Calculated properties

compound  space group  system  theory  remark  result
near-surface O diffusion into the Al-terminated Al3Ta(110) slab  -  most weakly bound atom of a 10.0 atoms/nm² O adlayer (7 per cell), the rest remaining adsorbed, from its most stable subsurface site within 2.15 Å of the surface to its most stable site at a depth of 2.15–5 Å  BEEF-vdW + harmonic transition-state theory on rescaled rev-vdW-DF2 geometries and vibrations  not checked against measurements; metastable, as a structure with another adatom moved lies over 1 eV lower  log₁₀ k (T = 200 °C, k in s⁻¹) -9.1; log₁₀ k (T = 300 °C, k in s⁻¹) -5.3; log₁₀ k (T = 400 °C, k in s⁻¹) -2.6
4H-SiC  P63mc  interstitial Zn, 4H polytype, charge +2  PBEsol  -  on-site spring constant k_min of zinc in the most compliant direction 20.3 eV/Å²; intermediate principal on-site spring constant k_mid of zinc 20.3 eV/Å²; on-site force constant of Zn along the stiffest direction 20.6 eV/Å²
amorphous In-Ga-Zn oxide (In:Ga:Zn = 5:1:6)  -  Zn atom (neighbours O at 1.90, 2.01, 2.02 and 2.05 Å; H at 1.71 Å; nearest metal Zn at 2.88 Å; 1.71 Å from the defect) at an O vacancy holding two H (charge +1; as two H on metals; the missing O was bonded to 2 In and 1 Ga; nearest metals Ga at 1.7 Å, In at 2.1 Å, Zn at 3.1 Å, In at 3.3 Å and Zn at 3.3 Å)  LAK on r²SCAN geometries  a learned potential made the glass; the structure isn't a minimum in HSE06; the isotropic part lacks core polarization; this form is never the stable one in HSE06  A_iso(⁶⁷Zn) -69.6 MHz; ⁶⁷Zn hyperfine tensor eigenvalue closest to zero -46.5 MHz; zinc-67 principal hyperfine parameter A of intermediate magnitude -69.7 MHz; ⁶⁷Zn hyperfine principal value (largest in magnitude) -92.6 MHz
amorphous InGaZnO4 of low density (4.75 g/cm³)  -  O atom (bonded to 1 In and 2 Ga at 1.87 to 2.14 Å), defect-free, quenched sample 3  HSE06 on r²SCAN geometries  such values missed their lab check; a learned potential made the glass  ¹⁷O quadrupolar coupling constant C_Q 6.40 MHz
the reaction CFO* → CF* + O* on W(110)  -  -  RPBE//rev-vdW-DF2  -  activation energy from the adsorbed reactant 0.26 eV
otherwise H-passivated (110) surface of Si  -  gain peak (mostly the umbrella of CH3 bonded to Si) in the infrared difference spectrum (after less before, reacting groups only, field normal to the surface, 20 cm-1 line width) of the step SiH3CH3(g) → SiH2CH3* + H* (at two bonded surface atoms (bare Si and bare Si)), supercell cross-section 1.3 nm²  r²SCAN+rVV10  not checked against measurements; this method's intensities are noisy on Si and Ge, and weak ones by twofold or more; the product may have lower forms  IR intensity increase ΔI per cell, as one line of the same peak height 3.6 km/mol
gaseous BH3(NH3)  -  -  PBE0-D3(BJ)  -  B-H bond distance, center to ligand 1.212 Å; B-N bond distance, center to ligand 1.637 Å; IAO atomic charge at the B center -0.40 e; QTAIM charge on the central B 1.84 e
non-crystalline Ga-Zn oxide of metal composition Ga:Zn = 5:1  -  Ga atom (neighbours O at 1.82, 1.90 and 1.93 Å; H at 2.03 Å; nearest metal Ga at 2.87 Å; 1.67 Å from the defect) at an O vacancy holding one H (charge 0; as H on metal; the missing O was bonded to 3 Ga; nearest metals Ga at 1.3 Å, Ga at 1.7 Å, Ga at 2.8 Å, Ga at 3.3 Å and Ga at 3.5 Å)  HSE06 on r²SCAN geometries  a learned potential made the glass; this form is never the stable one in HSE06  s-projected atomic spin population (PAW sphere) 0.032 electrons; p component of the local spin magnetization in the PAW sphere 0.044 electrons; l = 2 spin population in the atom's PAW augmentation sphere 0.012 electrons
the gas-phase dissociation Rh(PF3)4 → Rh(PF3)3 + PF3  -  -  B2GP-PLYP-D3(BJ)//ωB97X-D3(BJ)  not checked against measurements  bond dissociation energy (BDE) at 0 K 1.48 eV
fragmentation of a free ICl molecule into I⁺ + Cl⁻ by inelastic electron scattering  -  -  CCSD(T)//ωB97X-D3(BJ)  not checked against measurements  thermochemical threshold at 0 K 8.77 eV
a-Al2O3  -  one H2 molecule, bottleneck site of one supercell, within a ring formed by 6 Al and 6 O atoms, centred 1.62 Å from the closest atom of the undistorted network, shortest contact H···Al = 1.91 Å  rev-vdW-DF2 on r²SCAN+rVV10 geometries  not checked against measurements; a learned potential made the glass  permeation barrier (highest point on the lowest-barrier path through the glass, relative to the free gas) 2.65 eV; diffusion activation energy ED (maximum along the most favourable pathway through the glass, measured from the most stable site) 2.59 eV
Cu2O(100) with 5.6 bridging OH per nm² (a model of copper's native oxide) versus amorphous SiO2 with 4.1 OH per nm²  -  initial uptake of MoCl5 after the inhibitor aniline (100 Pa; a full layer wherever it stays), precursor at 10 Pa  transition-state theory on rev-vdW-DF2//r²SCAN+rVV10 (no better than guessing on published processes)  this method missed its lab check on sticking probabilities; first steps on ideal surfaces, not a film's selectivity; one patch of a glass that a learned potential made; the slab has a lower form; this approach missed its lab check on selectivity; uptake on SiO2 may be too low; uptake on oxidised Cu is rough  orders of magnitude in uptake-rate ratio, oxidized Cu over SiO2, at 250 °C -17.3; orders of magnitude in uptake-rate ratio, oxidized Cu over SiO2, at 400 °C -13.3
perovskite cell of 8 BaTiO3 units with 6 of its titanium atoms replaced by tin  -  one stress-free quasi-random supercell, space group: P4mm, pseudocubic axes: a ≤ b ≤ c, single domain, temperature: 0 K, strain: fixed  r²SCAN+rVV10 with PBEsol's Born charges and ε∞  this method missed its lab check  isotropic average of the static dielectric tensor 23.1; εs along a 25.1; static dielectric constant along b 25.1; static relative permittivity along the c axis 19.1
ZrNiGa  P-62m, No. 189  r²SCAN geometry  r²SCAN + spin-orbit coupling  -  areal ballistic conductance for transport normal to the (0001) plane 0.573 ×10¹⁵ S/m²; areal ballistic conductance for transport normal to the (10-10) plane 0.0843 ×10¹⁵ S/m²; areal ballistic conductance for transport normal to the (11-20) plane 0.0852 ×10¹⁵ S/m²; areal ballistic conductance for transport normal to the (10-11) plane 0.495 ×10¹⁵ S/m²
monoclinic (P21/c) ZrO2 with Ga on 6.25% of the cation sites and Ta on 6.25% of the cation sites  -  stress-free, one quasi-random Zr28Ga2Ta2O64 cell  r2SCAN  not checked against measurements  shortest pseudocubic lattice parameter 5.130 Å; bpc (apc ≤ bpc ≤ cpc) 5.172 Å; longest edge of the pseudocubic cell 5.340 Å
wurtzite-type Al0.75Sc0.25N containing Zr at 6.25% of cation sites and charge-balancing cation vacancies at 2.08% of cation sites  -  zero stress, one Al32Sc12Zr3N48 special quasirandom structure (SQS)  LDA  -  c-axis longitudinal acoustic velocity with piezoelectric stiffening 8.53 km/s
the reaction NH* → H* + N* on Si-terminated NbSi2(10-12)  -  -  r²SCAN+rVV10//rev-vdW-DF2  the same calculation in rev-vdW-DF2 missed its lab check; the surface itself rearranges  activation energy from the adsorbed reactant 1.52 eV
gaseous Fe(dmbd)(CO)2  -  name: dicarbonyl(2,3-dimethylbutadiene)iron  ωB97M-V//ωB97X-D3(BJ)  a ground state's spin is unsure  2S+1 (ground state) 3
a-SiO2 with a surface OH coverage of 4.1 per nm²  -  reaction O-[C4H12NSi]* + AlMe2(OiPr) → O-AlMe(OiPr)* + [C4H12NSi]Me (AlMe2(OiPr) = isopropoxodimethylaluminium) at a full inhibitor layer of bis(dimethylamino)dimethylsilane (bound by SiMe2(NMe2)2 + H* → SiC4H12N* + C2H7N; 2.1 per nm²), less one molecule per cell,, surface cell area 1.45 nm², p = 10 Pa  transition-state theory on optB88-vdW//r²SCAN+rVV10  not checked against measurements; one patch of a glass that a learned potential made; the reference layer relaxed to a lower form; the slab has a lower form; with estimated vibrations  lg(r_net / s⁻¹) per site, competing pathways excluded, T = 150 °C -14.8; lg(r_net / s⁻¹) per site, competing pathways excluded, T = 250 °C -9.6; lg(r_net / s⁻¹) per site, competing pathways excluded, T = 350 °C -7.6
dissociation of adsorbed MoO(NH)Cl2 into adsorbed MoO(NH)Cl and Cl on Mo/N-terminated β-Mo2N(001)  -  -  harmonic transition-state theory on r²SCAN+rVV10//rev-vdW-DF2  the same calculation in rev-vdW-DF2 missed its lab check on barriers; the program warned about an electronic state  log10 kf(200 °C) in s⁻¹ 9.2; log10 kf(300 °C) in s⁻¹ 9.9; log10 kf(400 °C) in s⁻¹ 10.3; base-10 logarithm of the per-site reverse rate constant in s⁻¹ at 300 °C and unit coverages 12.5
the aqueous reaction HCl + GeH3(OH) → H2O + GeH3Cl  -  undissociated molecules at 1 mol/L in pure water, no explicit solvent  ωB97M-V/C-PCM//B3LYP-D4  checked against only a few measurements  G(products) − G(reactants) at 25 °C -43.8 kJ/mol
gaseous 2-dimethylaminoethanol (Hdmae)  -  C atom (bonded to 2 H, O and C), isolated molecule  RPBE ΔSCF on r²SCAN+rVV10 geometries  -  EB(C 1s) (E_vac = 0, calibrated to one experimental line) 291.86 eV; ΔBE(C 1s) vs. gas-phase CH4 (reference C bonded to 4 H) 1.02 eV
HZO  Pc, No. 7  H_{i}–O_{i} pair, polar orthorhombic phase, Hf and Zr in alternate (001) planes, charge -3, C1 symmetry, local vibrational mode: the 2nd highest of 4  HSE06 at r²SCAN's lattice  -  harmonic frequency calculated in the 96-atom host supercell with one k-point 1260 cm-1
amorphous In-Ga-Zn oxide (In:Ga:Zn = 2:3:1)  -  Zn atom (bonded to 5 O; 3.53 Å from the defect) at an O vacancy (charge 0; the missing O was bonded to 1 In and 3 Ga; nearest metals In at 1.8 Å, Ga at 2.0 Å, Ga at 2.3 Å, Ga at 2.3 Å and Zn at 3.5 Å)  r2SCAN  not checked against measurements; a learned potential made the glass; with the core hole its sign may differ  initial-state zinc 1s core-electron binding energy minus its mean value in the film without defects 0.42 eV; defect-induced initial-state shift in the Zn 1s binding energy of the same atom -0.17 eV